Q: What does B2GP-PLYP-D3(BJ)//ωB97X-D3(BJ) give for dissociative ionization of gas-phase ClO2F by electron impact to give ClO2⁺ + F + 2e⁻ (remark: not checked against measurements)?
A: The Eth (thermochemical, 0 K) is 12.42 eV.

Task: estimate the r2SCAN with half a core hole result for an O atom (neighbours In at 2.14 Å (which has 6 O), In at 2.19 Å (6 O), In at 2.19 Å (6 O), In at 2.35 Å (6 O)) in In-Ga-O in the amorphous phase (In:Ga at. ratio 3:1) (quenched, defect-free, sample ID 4, 1 eV broadening applied, energy calibrant: measured ZnO peak) (remark: not checked against measurements; a learned potential made the glass).
Answer: O K-edge σ_abs at peak 1 of 3 1.04 Mb, O K-edge absorption cross section at the 2nd of 3 peaks 0.83 Mb and O K-edge XANES intensity at the top of peak 3 of 3 (as a cross section) 1.06 Mb

Q: What does r2SCAN+rVV10 give for SiMe2(NMe2)2 adsorbed on bare monoclinic HfO2(-111) (coverage 0.76 per nm², reacted: split into SiC4H12N (on Hf and O) and C2H6N (on Hf), 1 Si-N bond opened) (remark: not checked against measurements; other products may be lower)?
A: The ΔE_ads, reactive, from the gas phase (exothermic < 0) is -2.72 eV.

Q: What does BEEF-vdW on rev-vdW-DF2 geometries give for an ordered monolayer of the thiol C18H38S (R-SH → RS* + ½ H2, R = octadecyl) on bare Ag(111) substrate (surface density 3.97 molecules per nm², 2 in each cell) (remark: not checked against measurements; without the metal adatoms that real thiolates bind)?
A: The monolayer formation energy per molecule from the uncoated substrate and the vapor (negative values favorable) is -1.36 eV.

Task: estimate the CCSD(T)//ωB97X-D3(BJ) result for the gas-phase ion-pair formation e⁻ + InH2(iPr) → InH(iPr)⁺ + H⁻ + e⁻ (remark: not checked against measurements).
Answer: Eth (thermochemical, 0 K) 8.32 eV

Task: estimate the LAK on r2SCAN geometries result for an O atom (bonded to 3 Ga; 2.65 Å from the defect) (the highest in coupling of 3 such) at an O vacancy holding two H (charge +2; as one H on metal and a hydroxyl; the missing O was bonded to 3 Ga; nearest metals Ga at 1.8 Å, Ga at 1.9 Å, Ga at 2.4 Å, Ga at 3.1 Å and Ga at 3.5 Å) in amorphous Ga2O3 (remark: such values missed their lab check; a learned potential made the glass).
Answer: ¹⁷O C_Q 4.70 MHz

Task: estimate the scalar-relativistic r2SCAN result for the antimony–thallium neutral-atom pair in isolation (lowest-energy state found, classical scattering from the repulsive branch, as a function of c.m. collision energy) (remark: not checked against measurements).
Answer: momentum transfer cross-section σmt at a collision energy of 100 eV 5.87 Å², momentum transfer cross-section σmt at a collision energy of 300 eV 3.92 Å², momentum transfer cross-section σmt at a collision energy of 1000 eV 2.29 Å² and momentum transfer cross-section σmt at a collision energy of 3000 eV 1.28 Å²

Q: What does CCSD(T)//PBE0-D3(BJ) give for the gas-phase reaction Bi(SiH3)3 → Bi(SiH3)2 + SiH3 (remark: not checked against measurements)?
A: The ΔH_diss(298 K) of the bond is 221.9 kJ mol⁻¹.